Relaxed structures from a DFT study of one N2 molecule in amorphous GeSe

They can include metastable forms, forms that only their symmetry keeps from distorting, and reference structures, such as a clean host or a free molecule. Many lattices were held, and may come from another functional. Learned potentials proposed many of the starting structures, and made any amorphous part.

A cell of the film with one added N2 (52 Ge, 2 N and 52 Se atoms), relaxed in r2SCAN+rVV10:
106
Lattice="14.2856 0.0375 0.1469 0.0337 13.5841 0.0156 0.1496 0.0178 14.1704" pbc="T T T"
Ge 10.372 5.665 0.227
Ge 0.069 5.631 0.342
Se 7.616 12.492 0.276
Se 3.554 2.419 0.449
Se 12.757 2.801 0.601
Ge 2.604 10.168 0.686
Se 4.026 12.438 0.701
Ge 7.178 7.133 0.798
Se 2.995 6.295 1.135
Ge 14.09 12.539 1.097
Se 9.485 7.637 1.172
Ge 6.599 4.769 1.376
Se 6.155 9.144 1.573
Se 12.144 10.922 1.578
Ge 4.189 4.355 1.702
Ge 6.027 0.254 1.785
Ge 11.136 4.017 1.901
Ge 0.286 1.688 2.137
Se 9.342 2.429 2.074
Ge 11.018 13.028 2.666
Se 1.139 11.312 2.818
Ge 7.788 3.856 3.342
Se 14.113 7.648 3.306
Se 0.464 3.841 3.377
Ge 13.508 9.969 3.376
Se 2.778 0.943 3.513
Se 6.897 12.457 3.636
Ge 3.872 3.102 3.763
Ge 5.67 8.611 3.815
Ge 12.469 4.358 4.013
Se 13.057 0.442 4.051
Se 5.312 6.292 4.26
Se 3.935 10.032 4.442
Se 10.001 11.547 4.44
Ge 6.088 2.611 4.756
Se 9.076 5.219 4.754
Se 10.674 8.09 4.763
Ge 12.603 6.702 4.966
Ge 11.822 10.183 5.184
Ge 12.125 2.292 5.327
Se 9.837 1.66 5.413
Ge 6.351 0.249 5.464
Ge 2.871 7.318 5.481
Se 7.333 9.033 5.466
Ge 2.586 1.146 5.918
Ge 3.15 3.644 6.02
Ge 6.496 6.696 6.496
Se 1.683 5.317 6.602
Se 0.894 8.848 6.562
Se 4.309 13.163 6.595
Ge 5.233 10.064 6.656
Ge 10.18 13.062 6.723
Ge 8.877 3.646 6.757
Se 5.444 3.657 6.862
Se 0.777 13.524 6.94
Ge 13.245 7.547 7.257
Se 7.753 13.186 7.306
Se 4.382 7.813 7.498
Ge 11.949 9.626 7.6
Ge 12.36 2.631 7.791
Se 10.973 4.552 7.809
Se 9.746 10.334 8.16
Ge 1.503 10.35 8.504
Se 11.438 0.809 9.021
Ge 1.044 1.085 9.006
Se 14.308 3.263 9.002
Se 3.372 1.702 9.263
Se 13.19 6.548 9.4
Se 13.291 10.595 9.401
Ge 5.166 13.374 9.428
N 2.836 4.872 9.472
Se 6.726 10.24 9.627
Ge 9.283 1.947 9.674
Se 9.31 7.09 9.703
N 3.456 5.739 9.804
Se 6.405 4.772 10.171
Se 1.866 8.377 10.244
Ge 8.86 9.36 10.186
Se 3.591 11.638 10.405
Ge 13.739 8.486 10.725
Se 0.251 13.286 10.724
Se 8.627 13.398 10.908
Ge 10.842 12.129 11.118
Ge 8.028 5.999 11.384
Se 10.601 3.239 11.525
Ge 5.207 10.074 11.564
Ge 3.717 2.333 11.717
Se 5.62 0.773 11.857
Se 9.805 10.095 12.196
Ge 2.297 13.112 12.154
Ge 5.312 4.205 12.252
Ge 12.545 1.726 12.434
Se 1.376 4.802 12.399
Ge 2.87 8.555 12.544
Se 6.727 7.582 12.674
Ge 9.011 4.407 12.947
Ge 3.528 6.035 12.863
Se 12.396 6.15 12.99
Ge 12.749 8.663 13.126
Ge 5.759 12.149 13.062
Ge 9.005 0.828 13.193
Ge 1.663 2.4 13.157
Se 1.039 11.2 13.221
Se 11.413 13.267 13.38
Ge 7.083 3.109 13.762
Se 0.749 8.08 13.946

A cell of the film with one added N2 (52 Ge, 2 N and 52 Se atoms), relaxed in r2SCAN+rVV10:
106
Lattice="14.2856 0.0375 0.1469 0.0337 13.5841 0.0156 0.1496 0.0178 14.1704" pbc="T T T"
Ge 10.317 5.525 0.143
Ge 0.056 5.603 0.239
Se 7.474 12.619 0.207
Se 3.385 2.416 0.486
Se 12.8 2.707 0.596
Ge 2.657 10.172 0.688
Se 3.958 12.473 0.709
Ge 7.124 7.058 0.789
Se 2.936 6.274 1.132
Se 9.455 7.405 1.243
Ge 14.309 12.597 1.158
Ge 6.536 4.711 1.343
N 9.34 10.582 1.336
Se 5.975 9.005 1.568
Se 12.351 11.031 1.613
Ge 4.122 4.332 1.702
Ge 5.941 0.276 1.831
Ge 11.128 3.903 1.813
Se 9.313 2.346 2.05
Ge 0.432 1.777 2.24
N 8.886 10.157 2.262
Ge 11.205 13.138 2.709
Se 1.313 11.309 2.857
Ge 7.787 3.822 3.291
Se 14.159 7.663 3.295
Se 0.461 3.983 3.411
Ge 13.642 10.003 3.406
Se 2.778 1.004 3.591
Se 6.858 12.409 3.605
Ge 3.864 3.18 3.835
Ge 5.644 8.516 3.847
Ge 12.421 4.385 3.95
Se 13.186 0.513 4.128
Se 5.385 6.196 4.326
Se 3.905 9.896 4.532
Se 10.184 11.689 4.52
Ge 6.103 2.584 4.721
Se 9.11 5.194 4.678
Se 10.715 8.193 4.699
Ge 12.583 6.73 4.904
Ge 11.942 10.229 5.211
Ge 12.159 2.356 5.349
Ge 6.349 0.217 5.424
Se 9.888 1.659 5.422
Se 7.365 8.991 5.429
Ge 2.941 7.148 5.691
Ge 2.613 1.164 5.996
Ge 3.265 3.623 6.168
Ge 6.611 6.678 6.52
Se 0.927 8.723 6.578
Se 4.303 13.12 6.579
Ge 8.881 3.659 6.703
Ge 5.297 10.013 6.688
Ge 10.215 13.097 6.796
Se 5.585 3.53 6.899
Se 0.768 13.582 6.986
Se 1.928 5.238 7.096
Ge 13.232 7.484 7.234
Se 7.751 13.186 7.272
Se 4.513 7.767 7.611
Ge 11.994 9.597 7.612
Ge 12.339 2.704 7.825
Se 10.929 4.604 7.803
Se 9.787 10.337 8.128
Ge 1.552 10.201 8.518
Se 11.433 0.868 9.05
Ge 0.995 1.135 9.052
Se 14.231 3.3 9.144
Se 3.317 1.817 9.242
Se 13.107 6.511 9.392
Se 13.341 10.533 9.424
Ge 5.126 13.461 9.353
Ge 9.236 1.941 9.647
Se 9.2 7.105 9.632
Se 6.748 10.36 9.602
Se 6.125 4.99 10.128
Ge 8.848 9.388 10.142
Se 1.898 8.192 10.211
Se 3.557 11.686 10.326
Ge 13.76 8.405 10.719
Se 0.221 13.283 10.739
Se 8.599 13.397 10.892
Ge 10.827 12.14 11.131
Ge 7.902 6.03 11.312
Se 10.535 3.219 11.488
Ge 5.176 10.133 11.496
Ge 3.665 2.378 11.675
Se 5.555 0.826 11.811
Ge 2.284 13.112 12.133
Ge 5.206 4.266 12.221
Se 9.798 10.077 12.159
Se 1.378 4.845 12.258
Ge 12.503 1.689 12.423
Ge 2.853 8.546 12.512
Se 6.722 7.629 12.688
Ge 8.9 4.39 12.833
Ge 3.489 6.055 12.864
Se 12.35 6.108 12.936
Ge 5.653 12.224 13.013
Ge 1.593 2.441 13.057
Ge 12.737 8.62 13.105
Ge 8.956 0.891 13.154
Se 1.066 11.197 13.225
Se 11.345 13.265 13.404
Ge 6.98 3.101 13.675
Se 0.739 8.065 13.932

A cell of the film with one added N2 (52 Ge, 2 N and 52 Se atoms), relaxed in r2SCAN+rVV10:
106
Lattice="14.2856 0.0375 0.1469 0.0337 13.5841 0.0156 0.1496 0.0178 14.1704" pbc="T T T"
Ge 10.328 5.702 0.125
Se 7.582 12.43 0.212
Ge 14.291 5.642 0.437
Se 3.536 2.389 0.568
Se 12.76 2.784 0.617
Ge 2.571 10.118 0.568
Se 4.002 12.408 0.707
Ge 7.165 7.154 0.789
Ge 14.118 12.536 0.964
Se 9.475 7.654 1.141
Se 2.954 6.275 1.206
Ge 6.588 4.786 1.355
Se 12.136 10.996 1.508
Se 6.103 9.118 1.618
Ge 4.186 4.36 1.75
Ge 6.014 0.164 1.777
Ge 11.126 4.054 1.813
Se 9.353 2.464 2.09
Ge 0.354 1.748 2.26
Se 1.167 11.23 2.614
Ge 11.114 13.126 2.664
Ge 7.766 3.85 3.314
Se 14.055 7.636 3.281
Ge 13.485 9.964 3.276
Se 0.445 3.968 3.401
Se 2.738 1.035 3.642
Se 6.829 12.316 3.62
Ge 5.628 8.517 3.839
Ge 3.87 3.201 3.857
Ge 12.427 4.418 3.96
Se 13.111 0.527 4.144
Se 5.396 6.193 4.308
Se 10.065 11.628 4.397
Se 3.836 9.821 4.474
Ge 6.111 2.54 4.681
Se 10.623 8.177 4.695
Se 8.964 5.217 4.866
Ge 12.495 6.734 4.934
Ge 11.86 10.211 5.155
Ge 6.355 0.182 5.4
Se 9.897 1.698 5.435
Ge 12.167 2.414 5.385
Se 7.324 8.983 5.464
Ge 2.801 6.964 5.659
N 0.662 11.512 5.665
N 1.693 11.326 6.043
Ge 2.706 1.236 6.052
Ge 3.401 3.61 6.211
Ge 6.961 6.489 6.242
Se 0.88 8.4 6.641
Se 4.323 13.126 6.616
Ge 5.209 9.963 6.66
Ge 10.2 13.067 6.713
Se 5.732 3.529 6.875
Ge 8.866 3.512 6.901
Se 0.638 0.597 7.038
Se 1.931 5.091 7.147
Ge 13.059 7.451 7.293
Se 7.76 13.21 7.26
Se 4.338 7.76 7.62
Ge 12.068 9.698 7.605
Ge 12.379 2.793 7.886
Se 10.869 4.622 7.858
Se 9.821 10.383 8.094
Ge 2.435 9.348 8.411
Se 11.465 0.863 8.979
Ge 1.024 1.476 9.202
Se 3.377 1.97 9.345
Se 13.546 10.592 9.277
Se 14.055 3.535 9.445
Ge 5.115 13.504 9.389
Se 12.802 6.65 9.499
Se 9.032 7.144 9.542
Se 6.739 10.455 9.548
Ge 9.299 1.946 9.665
Ge 8.828 9.438 10.083
Se 6.058 4.974 10.183
Se 1.816 7.746 10.274
Se 3.494 11.719 10.255
Ge 13.74 8.56 10.63
Se 0.256 13.441 10.725
Se 8.648 13.403 10.877
Ge 10.899 12.129 11.038
Ge 7.839 6.073 11.302
Ge 5.132 10.132 11.402
Se 10.555 3.282 11.497
Ge 3.733 2.338 11.822
Se 5.618 0.769 11.88
Se 9.857 10.069 12.087
Ge 2.287 13.115 12.118
Ge 5.242 4.245 12.32
Ge 12.526 1.762 12.421
Se 1.401 4.744 12.392
Ge 2.869 8.433 12.444
Se 6.666 7.668 12.696
Ge 8.92 4.476 12.838
Se 12.387 6.197 12.937
Ge 3.501 5.998 12.96
Ge 5.688 12.13 13.028
Ge 12.813 8.725 13.055
Se 1.014 11.159 13.075
Ge 8.985 0.805 13.174
Ge 1.67 2.356 13.23
Se 11.404 13.275 13.328
Ge 7.062 3.13 13.734
Se 0.775 8.052 13.92

A cell of the film with one added N2 (52 Ge, 2 N and 52 Se atoms), relaxed in r2SCAN+rVV10:
106
Lattice="14.2856 0.0375 0.1469 0.0337 13.5841 0.0156 0.1496 0.0178 14.1704" pbc="T T T"
Ge 10.371 5.707 0.182
Se 7.482 12.424 0.224
Ge 0.139 5.736 0.3
Se 3.562 2.537 0.479
Se 12.788 2.795 0.599
Ge 2.612 10.232 0.626
Se 3.937 12.527 0.672
Ge 7.221 7.196 0.833
Ge 14.125 12.55 1.097
Se 3.023 6.413 1.219
Se 9.532 7.646 1.235
Ge 6.597 4.842 1.386
Se 6.193 9.189 1.648
Se 12.169 10.929 1.565
Ge 5.995 0.214 1.782
Ge 11.143 4.032 1.833
Ge 4.194 4.456 1.766
Se 9.356 2.442 1.992
Ge 0.328 1.722 2.183
Ge 11.037 13.03 2.681
Se 1.169 11.295 2.79
Se 14.066 7.621 3.239
Ge 7.829 3.861 3.289
Ge 13.525 9.955 3.346
Se 0.442 3.868 3.439
Se 2.829 0.995 3.508
Se 6.899 12.374 3.581
Ge 3.911 3.154 3.806
Ge 5.736 8.617 3.884
Se 13.08 0.423 4.042
Ge 12.415 4.359 3.977
Se 5.496 6.286 4.335
Se 3.945 9.954 4.531
Se 10.03 11.527 4.452
Ge 6.159 2.575 4.684
Se 9.144 5.193 4.717
Se 10.677 8.111 4.829
Ge 12.588 6.694 4.944
Ge 12.01 2.247 5.211
Ge 11.871 10.187 5.187
Se 9.731 1.616 5.329
Ge 6.425 0.208 5.393
Se 7.402 9.082 5.534
Ge 3.043 7.22 5.583
Ge 2.65 1.105 5.914
Ge 3.321 3.61 6.133
Se 0.998 8.775 6.446
Ge 6.659 6.75 6.564
Se 4.413 13.158 6.561
Ge 8.915 3.653 6.738
Ge 5.292 10.075 6.742
Ge 10.215 13.062 6.671
Se 5.642 3.531 6.858
Se 1.011 13.223 6.922
Se 2.085 5.321 7.046
Ge 13.329 7.553 7.187
Se 7.798 13.121 7.252
Ge 12.314 2.523 7.632
Se 4.519 7.807 7.585
Ge 12.103 9.666 7.605
Se 11.035 4.507 7.783
Se 0.247 3.075 8.044
Se 9.923 10.414 8.24
Ge 1.736 10.166 8.415
Ge 1.087 1.017 8.861
Se 11.461 0.825 9.052
Se 3.36 1.828 9.245
Se 13.262 6.561 9.315
Se 13.54 10.604 9.362
Ge 5.176 13.516 9.351
Se 6.791 10.294 9.566
Ge 9.257 1.869 9.662
Se 9.314 7.09 9.675
Se 6.187 5.046 10.156
Se 2.015 8.181 10.209
Ge 8.895 9.361 10.164
Se 3.573 11.744 10.285
Ge 13.879 8.46 10.66
Se 0.216 13.442 10.689
Se 8.632 13.291 10.84
N 13.022 4.073 10.863
N 13.793 3.363 11.249
Ge 10.851 12.074 11.238
Ge 7.966 6.056 11.35
Ge 5.165 10.149 11.441
Ge 3.719 2.419 11.715
Se 10.413 3.022 11.698
Se 5.61 0.833 11.856
Ge 2.278 13.196 12.079
Se 9.767 10.044 12.226
Ge 5.276 4.319 12.26
Se 1.558 4.973 12.375
Ge 2.953 8.631 12.491
Ge 12.338 1.466 12.667
Se 6.792 7.689 12.715
Ge 8.917 4.465 12.956
Ge 3.635 6.17 12.953
Se 12.416 6.243 12.988
Ge 12.828 8.747 13.034
Ge 5.647 12.19 13.011
Ge 8.823 0.814 13.126
Ge 1.691 2.548 13.18
Se 1.037 11.262 13.151
Se 11.083 13.15 13.616
Ge 6.997 3.185 13.765
Se 0.792 8.16 13.923
